compound, symmetry, system, method, remark, result
SrAgScSe₃, No. 11, hole-type charge carriers, r2SCAN with spin–orbit coupling, "The undoped crystal's own electrons and holes change the coefficient by 10 μV/K or more up to 10¹⁸ per cm³ at 900 K, and the second set's often at heavier doping and lower temperature too. Those values hang on the gap, and on giving electrons and holes the same relaxation time. r2SCAN usually makes a gap too narrow. HSE06 gives these bands a gap of 1.40 eV", thermoelectric power at 900 K and a carrier density of 1e+18 cm⁻³ 424 μV/K; thermoelectric power at 900 K and a carrier density of 1e+19 cm⁻³ 428 μV/K; thermoelectric power at 900 K and a carrier density of 1e+20 cm⁻³ 239 μV/K; thermoelectric power at 900 K and a carrier density of 1e+21 cm⁻³ 82 μV/K
BaSb₂F₁₂, No. 2, n-type conduction, HSE06 with spin–orbit coupling, -, thermoelectric power at 900 K and a carrier density of 1e+18 cm⁻³ -602 μV/K; thermoelectric power at 900 K and a carrier density of 1e+19 cm⁻³ -404 μV/K; thermoelectric power at 900 K and a carrier density of 1e+20 cm⁻³ -214 μV/K; thermoelectric power at 900 K and a carrier density of 1e+21 cm⁻³ -59 μV/K
AgAuGa2Te4, I-4, electrons, r2SCAN with spin–orbit coupling, "The undoped crystal's own electrons and holes change the coefficient by 10 μV/K or more up to 10¹⁸ per cm³ at 600 K and up to 10¹⁸ at 900 K, and the second set's often at heavier doping and lower temperature too. Those values hang on the gap, and on giving electrons and holes the same relaxation time. r2SCAN usually makes a gap too narrow. HSE06 gives these bands a gap of 0.58 eV", thermoelectric power at 900 K and a carrier density of 1e+18 cm⁻³ -108 μV/K; thermoelectric power at 900 K and a carrier density of 1e+19 cm⁻³ -127 μV/K
Cu₂GeO₃, No. 9, n-type conduction, r2SCAN with spin–orbit coupling, "The undoped crystal's own electrons and holes change the coefficient by 10 μV/K or more up to 10¹⁸ per cm³ at 300 K, up to 10¹⁹ at 600 K and up to 10²⁰ at 900 K, and the second set's often at heavier doping and lower temperature too. Those values hang on the gap, and on giving electrons and holes the same relaxation time. r2SCAN usually makes a gap too narrow. HSE06 gives these bands a gap of 1.53 eV", thermoelectric power at 900 K and a carrier density of 1e+18 cm⁻³ -200 μV/K; thermoelectric power at 900 K and a carrier density of 1e+19 cm⁻³ -201 μV/K; thermoelectric power at 900 K and a carrier density of 1e+20 cm⁻³ -182 μV/K; thermoelectric power at 900 K and a carrier density of 1e+21 cm⁻³ -63 μV/K
TaO₂, No. 88, n-type conduction, r2SCAN with spin–orbit coupling, "The undoped crystal's own electrons and holes change the coefficient by 10 μV/K or more up to 10¹⁹ per cm³ at 600 K and up to 10²⁰ at 900 K, and the second set's often at heavier doping and lower temperature too. Those values hang on the gap, and on giving electrons and holes the same relaxation time. r2SCAN usually makes a gap too narrow. HSE06 gives these bands a gap of 1.32 eV", thermoelectric power at 900 K and a carrier density of 1e+18 cm⁻³ -225 μV/K; thermoelectric power at 900 K and a carrier density of 1e+19 cm⁻³ -280 μV/K; thermoelectric power at 900 K and a carrier density of 1e+20 cm⁻³ -387 μV/K; thermoelectric power at 900 K and a carrier density of 1e+21 cm⁻³ -220 μV/K
AgGa₃As₂Se₂, No. 115, n-type conduction, r2SCAN with spin–orbit coupling, "The undoped crystal's own electrons and holes change the coefficient by 10 μV/K or more up to 10¹⁸ per cm³ at 900 K, and the second set's often at heavier doping and lower temperature too. Those values hang on the gap, and on giving electrons and holes the same relaxation time. r2SCAN usually makes a gap too narrow. HSE06 gives these bands a gap of 0.87 eV", thermoelectric power at 900 K and a carrier density of 1e+18 cm⁻³ -198 μV/K; thermoelectric power at 900 K and a carrier density of 1e+19 cm⁻³ -150 μV/K
SrNbO₂N, No. 46, hole-type charge carriers, HSE06 with spin–orbit coupling, -, thermoelectric power at 900 K and a carrier density of 1e+18 cm⁻³ 685 μV/K; thermoelectric power at 900 K and a carrier density of 1e+19 cm⁻³ 489 μV/K; thermoelectric power at 900 K and a carrier density of 1e+20 cm⁻³ 292 μV/K; thermoelectric power at 900 K and a carrier density of 1e+21 cm⁻³ 108 μV/K
Ba2DyNbO6, Fm-3m, electrons, r2SCAN with spin–orbit coupling, -, thermoelectric power at 900 K and a carrier density of 1e+18 cm⁻³ -772 μV/K; thermoelectric power at 900 K and a carrier density of 1e+19 cm⁻³ -574 μV/K; thermoelectric power at 900 K and a carrier density of 1e+20 cm⁻³ -376 μV/K; thermoelectric power at 900 K and a carrier density of 1e+21 cm⁻³ -179 μV/K